Mo diffusion along the coincidence interface of Ru(0001) with N-terminated TiN(111), commensurate 16:13 interface supercell, rotated 13.9°, TiN strained 0.3%/0.3% / PBEsol (remark: the same calculation in r2SCAN missed its lab check; an idealized interface) / Q = E<sub>f</sub> + E<sub>m</sub> along [2-1-10] (E<sub>f</sub> = 0 if no defect must form) 4.00 eV / Q = E<sub>f</sub> + E<sub>m</sub> along [01-10] (E<sub>f</sub> = 0 if no defect must form) 4.00 eV / activation energy difference relative to bulk diffusion, along the easiest direction -1.55 eV / lowest grain-boundary diffusion activation energy relative to bulk, including the segregation energy -2.72 eV
S diffusion along the Σ7 (21-30)[0001] symmetric tilt grain boundary in hcp Ru / PBEsol (remark: the same calculation in r2SCAN missed its lab check; may depend on the cell's width) / Q = E<sub>f</sub> + E<sub>m</sub> along [4-510] (E<sub>f</sub> = 0 if no defect must form) 3.60 eV / activation energy difference relative to bulk diffusion, along the easiest direction -1.87 eV / lowest grain-boundary diffusion activation energy relative to bulk, including the segregation energy -4.36 eV
Cl diffusion along the Σ5 (001) twist grain boundary in fcc Cu / RPBE (remark: the same calculation in r2SCAN missed its lab check) / Q = E<sub>f</sub> + E<sub>m</sub> along [310] (E<sub>f</sub> = 0 if no defect must form) 0.80 eV / Q = E<sub>f</sub> + E<sub>m</sub> along [-130] (E<sub>f</sub> = 0 if no defect must form) 0.80 eV
F diffusion along the Σ5 (001) twist grain boundary in fcc Rh / PBEsol (remark: the same calculation in r2SCAN missed its lab check) / Q = E<sub>f</sub> + E<sub>m</sub> along [310] (E<sub>f</sub> = 0 if no defect must form) 1.44 eV / Q = E<sub>f</sub> + E<sub>m</sub> along [-130] (E<sub>f</sub> = 0 if no defect must form) 1.45 eV / activation energy difference relative to bulk diffusion, along the easiest direction -1.02 eV / lowest grain-boundary diffusion activation energy relative to bulk, including the segregation energy -2.37 eV
C GB diffusion in fcc Ir (along the Σ3(112)[1-10] STGB) / RPBE (remark: the same calculation in r2SCAN missed its lab check) / Q = E<sub>f</sub> + E<sub>m</sub> along [1-10] (E<sub>f</sub> = 0 if no defect must form) 0.41 eV / Q = E<sub>f</sub> + E<sub>m</sub> along [11-1] (E<sub>f</sub> = 0 if no defect must form) 1.64 eV / activation energy difference relative to bulk diffusion, along the easiest direction -1.08 eV / lowest grain-boundary diffusion activation energy relative to bulk, including the segregation energy -2.00 eV